First-principles data

Calculations on Pt_Si in 3C-silicon carbide (charge state +2, free-carrier scattering neglected) with PBEsol (partly with r2SCAN force constants) + T-matrix and Boltzmann transport (remark: the same calculation in r2SCAN missed its lab check on dopants that give free carriers; the defect's scattering is probably a little low; rough, as it's largely extrapolated to long waves; from a small supercell, whose images affect the defect strongly) yield a phononic thermal conductivity at 300 K with 1 × 10²¹ defects per cubic centimetre of 40.6 W/m-K.